Formula	Space group	Case	Method	Remark	Result
(001) Mn<sub>2</sub>Rh surface	I4/mmm	sites: 1	RPA, on RPBE's structures	-	adsorption energy of H in the RPA -0.33 eV
CuHgInTe<sub>3</sub>	C222	-	r2SCAN+rVV10	-	density 6.72 g/cm³; energy above competing phases 2 meV/atom; cohesive energy 2.78 eV/atom
Ba<sub>15</sub>CuHf<sub>16</sub>O<sub>48</sub>	I4mm	-	PBEsol	-	volume 14 Å³/atom
AgORb	I4/mmm	-	r²SCAN	-	net magnetic moment 0.0 μB/atom
BaPd3In2	P6/mmm	neutral Pd vacancy	r2SCAN with the RPA's correction	-	energy of a vacancy of Pd with the RPA's correction 1.59 eV
(10-12) B<sub>3</sub>ReU surface	P6<sub>3</sub>/mmc	-	r²SCAN	-	surface energy 3.0 J/m2
Dy2Ta3Ge4	Pnma	(011) surface	r²SCAN	-	work function 3.7 eV
Al<sub>2</sub>C<sub>2</sub>NbTi<sub>3</sub>	R-3m	no spin	r²SCAN	-	density 4.63 g/cm³; cohesive energy 6.05 eV/atom; states at Fermi level 0.446 per eV per atom
Ca2CrNbO6	P21/c	-	r2SCAN+U	-	formation energy -3.1 eV/atom
(023) Hf<sub>3</sub>S surface	Cmcm	-	r²SCAN	-	surface energy 1.8 J/m2
CuSCN	P63mc	Pb on S's site	r2SCAN, against HSE06's band edges	-	defect's donor level, below the conduction-band bottom 2.15 eV; defect's acceptor level, above the valence-band top 2.18 eV; defect's deepest level, from the nearer band edge 1.04 eV
CuPPtSe<sub>2</sub>	Cmc2<sub>1</sub>	-	r²SCAN	-	bulk modulus 114 GPa
NaMg4P3	R-3m	interstitial H	r²SCAN	in a cell of 24 atoms	volume that one added H atom takes up 2.8 Å³
(001) Ba<sub>2</sub>N<sub>5</sub>W<sub>2</sub> surface	C2/m	-	r²SCAN	-	work function 1.4 eV
tetradymite (Bi<sub>2</sub>STe<sub>2</sub>)	R-3m	(0001)-oriented surface, slab: large	the study of adsorption in HSE06 (starting from r2SCAN+rVV10's structures)	-	adsorption energy of CO by HSE06 0.01 eV
Na8Si7O18	R-3m	-	r²SCAN	-	net magnetic moment 0.0 μB/atom